Calculated properties

SrCu₄P₂ [R-3m] by DFT (r2SCAN) (remark: without LO-TO splitting) → highest Γ-point phonon frequency 297 1/cm
Be₂Mg₂STe₃ [Pmm2] by PET-MAD-S 1.6 (machine-learned potential) (remark: without LO-TO splitting) → highest Γ-point phonon frequency 493 1/cm